With B3LYP-D4/C-PCM, we obtain for the second intermediate in the aqueous cleavage of the Si-Si bond of Si(OH)-Si at a corner of a ten-atom cage cut from silicon and capped with H, as on a (111) face (a cluster model of silicon) by water (helped by H3PO4) (3 further explicit waters, etchant at 1 mol/L, associative path; at this point: with the bond broken and a new group on the center) a Si–Si_LG distance (LG: leaving group) of 4.048 Å.
With B3LYP-D4/C-PCM, we obtain for the third transition state in the aqueous cleavage of the Si-Si bond of SiH2F-SiH3 (a cluster model of silicon) by water (helped by NH3) (3 further explicit waters, etchant at 1 mol/L, associative path; at this point: H transfer) a Si–Si_LG distance (LG: leaving group) of 4.129 Å and an imag. freq. (abs. value) of 499 cm-1.
Calculations on TS1 for aqueous H2O2 oxidation of the Si-Si bond in the silicon cluster Si(SiH3)(OH)2-SiH3 (6 further explicit waters, etchant at 1 mol/L, multistep oxidation; at this point: Si-O forms and H transfer) with B3LYP-D4/C-PCM yield a Si–Si_LG distance (LG: leaving group) of 2.363 Å, an imag. freq. (abs. value) of 468 cm-1, an interatomic distance r(Si-O) for the developing bond of 2.042 Å and an angle θ between the incipient bond and the bond to the leaving group (LG) of 86 °.
With B3LYP-D4/C-PCM, we obtain for the transition state in the aqueous cleavage of the Si-Si bond of SiH3-SiH3 (a cluster model of silicon) by water (2 further explicit waters, in pure water, direct path with no adduct; at this point: Si-O forms, Si-Si breaks and H transfer) a Si–Si_LG distance (LG: leaving group) of 2.935 Å, an imag. freq. (abs. value) of 149 cm-1, an interatomic distance r(Si-O) for the developing bond of 1.707 Å and an angle θ between the incipient bond and the bond to the leaving group (LG) of 84 °.
With B3LYP-D4/C-PCM, we obtain for TS1 for aqueous H2O2 oxidation of the Si-Si bond in the silicon cluster SiH(SiH3)2-SiH3 (2 further explicit waters, etchant at 1 mol/L, multistep oxidation; at this point: Si-O forms) a Si–Si_LG distance (LG: leaving group) of 2.349 Å and an imag. freq. (abs. value) of 77 cm-1.
Calculations on the intermediate in the aqueous oxidation of the Si-Si bond of SiF2-Si on an edge of a ten-atom cage cut from silicon and capped with H, as on a (100) face (a cluster model of silicon) by H2SO5 (3 further explicit waters, etchant at 1 mol/L, its parts already together, multistep oxidation; at this point: adduct) with B3LYP-D4/C-PCM yield a Si–Si_LG distance (LG: leaving group) of 2.375 Å, an internuclear separation R(Si–O) of the new bond of 1.809 Å and an angle of the new bond relative to the bond to the leaving group of 83 °.
With B3LYP-D4/C-PCM, we obtain for the first transition state in the aqueous oxidation of the Si-Si bond of SiHF-Si on an edge of a ten-atom cage cut from silicon and capped with H, as on a (100) face (a cluster model of silicon) by H2O2 with HF (3 further explicit waters, etchant at 1 mol/L, its parts already together, multistep oxidation; at this point: Si-O forms and H transfer) a Si–Si_LG distance (LG: leaving group) of 2.360 Å, an imag. freq. (abs. value) of 436 cm-1, an interatomic distance r(Si-O) for the developing bond of 2.106 Å and an angle θ between the incipient bond and the bond to the leaving group (LG) of 84 °.
Calculations on the third transition state in the aqueous cleavage of the Si-Si bond of SiH3-SiH3 (a cluster model of silicon) by HF2⁻ (4 further explicit waters, etchant at 1 mol/L, associative path; at this point: 2 H transfers) with B3LYP-D4/C-PCM yield a Si–Si_LG distance (LG: leaving group) of 3.558 Å and an imag. freq. (abs. value) of 693 cm-1.
With B3LYP-D4/C-PCM, we obtain for the intermediate in the aqueous oxidation of the Si-Si bond of Si(OH)3-Si(GeH3)3 (a cluster model of SiGe) by H2O2 (3 further explicit waters, etchant at 1 mol/L, multistep oxidation; at this point: adduct) a Si–Si_LG distance (LG: leaving group) of 2.378 Å.
Calculations on the first saddle point for oxidation of the Si-Si bond of SiH(SiH3)2-SiH3, a cluster model of silicon, by the HO2⁻ anion in water (4 further explicit waters, etchant at 1 mol/L, multistep oxidation; at this point: Si-O forms) with B3LYP-D4/C-PCM yield a Si–Si_LG distance (LG: leaving group) of 2.335 Å and an imag. freq. (abs. value) of 38 cm-1.
Calculations on the transition state in the aqueous oxidation of the Si-Si bond of SiH(SiH3)(OH)-SiH3 (a cluster model of silicon) by H2O2 with HF (3 further explicit waters, etchant at 1 mol/L, its parts already together, one-step oxidation; at this point: 2 Si-O bonds form, Si-Si breaks, O-O breaks and 3 H transfers) with B3LYP-D4/C-PCM yield a Si–Si_LG distance (LG: leaving group) of 2.474 Å, an imag. freq. (abs. value) of 304 cm-1, an interatomic distance r(Si-O) for the developing bond of 1.779 Å and an angle θ between the incipient bond and the bond to the leaving group (LG) of 76 °.
Calculations on the first intermediate in the aqueous cleavage of the Si-Si bond of Si(OH)3-Si(SiH3)2GeH3 (a cluster model of SiGe) by OH⁻ (3 further explicit waters, etchant at 1 mol/L, associative path; at this point: adduct) with B3LYP-D4/C-PCM yield a Si–Si_LG distance (LG: leaving group) of 2.378 Å.
With B3LYP-D4/C-PCM, we obtain for the second intermediate in the aqueous cleavage of the Si-Si bond of Si(SiH3)3-SiH3 (a cluster model of silicon) by water (helped by NH3) (3 further explicit waters, etchant at 1 mol/L, associative path; at this point: with the bond broken and a new group on the center) a Si–Si_LG distance (LG: leaving group) of 4.144 Å, an internuclear separation R(Si–O) of the new bond of 1.676 Å and an angle of the new bond relative to the bond to the leaving group of 43 °.
Calculations on the second intermediate in the aqueous cleavage of the Si-Si bond of Si(SiH3)F2-SiH3 (a cluster model of silicon) by HF2⁻ (4 further explicit waters, etchant at 1 mol/L, associative path; at this point: adduct) with B3LYP-D4/C-PCM yield a Si–Si_LG distance (LG: leaving group) of 2.420 Å.
Calculations on the second intermediate in the aqueous cleavage of the Si-Si bond of Si(SiH3)2(OH)-SiH3 (a cluster model of silicon) by NH3 (3 further explicit waters, etchant at 1 mol/L, associative path; at this point: with the bond broken and a new group on the center) with B3LYP-D4/C-PCM yield a Si–Si_LG distance (LG: leaving group) of 4.002 Å, an internuclear separation R(Si–N) of the new bond of 1.853 Å and an angle of the new bond relative to the bond to the leaving group of 98 °.
With B3LYP-D4/C-PCM, we obtain for the second transition state in the aqueous cleavage of the Si-Si bond of SiH-Si at a corner of a ten-atom cage cut from silicon and capped with H, as on a (111) face (a cluster model of silicon) by water (helped by H3PO4) (3 further explicit waters, etchant at 1 mol/L, associative path; at this point: Si-Si breaks) a Si–Si_LG distance (LG: leaving group) of 3.106 Å and an imag. freq. (abs. value) of 56 cm-1.
With B3LYP-D4/C-PCM, we obtain for TS1 for aqueous H2SO5 oxidation of the Si-Si bond in the silicon cluster SiF3-SiH3 (3 further explicit waters, etchant at 1 mol/L, its parts already together, multistep oxidation; at this point: Si-O forms and H transfer) a Si–Si_LG distance (LG: leaving group) of 2.353 Å, an imag. freq. (abs. value) of 390 cm-1, an interatomic distance r(Si-O) for the developing bond of 1.932 Å and an angle θ between the incipient bond and the bond to the leaving group (LG) of 86 °.
With ωB97X-D3(BJ), we obtain for the vapor-phase conversion of RhH(CO)3 into RhH(SiH3)2(CO)3 via Si2H6 oxidative addition a Si–Si distance of the broken bond in the product of 2.99 Å, a product Mayer bond order (MBO) for the broken Si–Si bond of 0.15, a rhodium–silicon separation, shorter new bond in the product of 2.38 Å, a MBO of the shorter newly formed Rh–Si bond in the product of 0.78, a product-state d(Rh–Si) for the longer new bond of 2.39 Å and a MBO of the longer newly formed Rh–Si bond in the product of 0.78.
With B3LYP-D4/C-PCM, we obtain for the first transition state in the aqueous oxidation of the Si-Si bond of Si(OH)3-SiH2CH3 (a cluster model of carbon-doped silicon) by HO2⁻ (3 further explicit waters, etchant at 1 mol/L, multistep oxidation; at this point: Si-O forms) a Si–Si_LG distance (LG: leaving group) of 2.335 Å, an imag. freq. (abs. value) of 141 cm-1, an interatomic distance r(Si-O) for the developing bond of 2.329 Å and an angle θ between the incipient bond and the bond to the leaving group (LG) of 75 °.
Calculations on the first intermediate in the aqueous cleavage of the Si-Si bond of SiH(SiH3)(OH)-SiH3 (a cluster model of silicon) by water (helped by NH3) (3 further explicit waters, etchant at 1 mol/L, associative path; at this point: adduct) with B3LYP-D4/C-PCM yield a Si–Si_LG distance (LG: leaving group) of 2.355 Å.
Calculations on the first intermediate in the aqueous cleavage of the Si-Si bond of SiH3-SiH3 (a cluster model of silicon) by OH⁻ (1 further explicit water, etchant at 1 mol/L, associative path; at this point: adduct) with B3LYP-D4/C-PCM yield a Si–Si_LG distance (LG: leaving group) of 2.357 Å, an internuclear separation R(Si–O) of the new bond of 1.863 Å and an angle of the new bond relative to the bond to the leaving group of 96 °.
Calculations on the first-formed intermediate of Si-Si bond scission in SiH2F-SiH3 (cluster model of silicon) by NH2O⁻ in aqueous solution (3 further explicit waters, etchant at 1 mol/L, associative path; at this point: adduct) with B3LYP-D4/C-PCM yield a Si–Si_LG distance (LG: leaving group) of 2.357 Å, an internuclear separation R(Si–O) of the new bond of 1.860 Å and an angle of the new bond relative to the bond to the leaving group of 91 °.
Calculations on the first intermediate in the aqueous cleavage of the Si-Si bond of Si(OH)3-Si(SiH3)2GeH3 (a cluster model of SiGe) by F⁻ (3 further explicit waters, etchant at 1 mol/L, associative path; at this point: adduct) with B3LYP-D4/C-PCM yield a Si–Si_LG distance (LG: leaving group) of 2.361 Å, an internuclear separation R(Si–F) of the new bond of 1.776 Å and an angle of the new bond relative to the bond to the leaving group of 87 °.
With B3LYP-D4/C-PCM, we obtain for the second intermediate in the aqueous cleavage of the Si-Si bond of SiH(SiH3)2-SiH3 (a cluster model of silicon) by HF2⁻ (6 further explicit waters, etchant at 1 mol/L, associative path; at this point: with the bond broken and a new group on the center) a Si–Si_LG distance (LG: leaving group) of 3.497 Å, an internuclear separation R(Si–F) of the new bond of 1.681 Å and an angle of the new bond relative to the bond to the leaving group of 163 °.